Simulation summary

Within TPSS, PtPdSi [F-43m] (remark: doubtful) is found to have an electronic DOS in a window of about ±0.4 eV centered on the Fermi energy of 0.378 states/eV per atom. tetragonal PtRhNiAl3 [No. 99] was studied in PBE (remark: doubtful: the average over energy may be far from the value at the Fermi level itself, and can even change the other way), where its electronic DOS in a window of about ±0.4 eV centered on the Fermi energy equals 0.412 states/eV per atom. Within r²SCAN, a carbon substitutional on nitrogen (next to 2 Hf and 4 Ti) in monoclinic ordered Hf0.2Ti0.8N [No. 12] (1 of 15 replaced) is found to have an electronic DOS in a window of about ±0.4 eV centered on the Fermi energy of 0.387 states/eV per atom. rhombohedral ordered In1.5Ga0.5Se3 [No. 146] was studied in LDA (remark: doubtful), where its electronic DOS in a window of about ±0.4 eV centered on the Fermi energy equals 0.042 states/eV per atom. ErP [Fm-3m] was studied in PBEsol+U (remark: doubtful), where its electronic DOS in a window of about ±0.4 eV centered on the Fermi energy equals 1.965 states/eV per atom and its near-E_F spin polarization equals -89.44 %. Within r²SCAN, cubic ZrNbF6 [No. 225] (remark: doubtful) is found to have an electronic DOS in a window of about ±0.4 eV centered on the Fermi energy of 0.834 states/eV per atom. A neutral vacancy on the silicon sublattice (next to 1 C) in monoclinic Ge3Si2C [No. 8] (36-atom simulation cell) was studied in MS2, where its electronic DOS in a window of about ±0.4 eV centered on the Fermi energy equals 0.186 states/eV per atom. Within LAK, a silver substitutional on manganese in hexagonal manganese diboride [No. 191] (1 of 8 replaced) is found to have an electronic DOS in a window of about ±0.4 eV centered on the Fermi energy of 0.191 states/eV per atom, a near-E_F spin polarization of 37.58 %, a cell spin magnetic moment of 4.033 μ_B and a highest spin moment of any atom of 3.233 μ_B.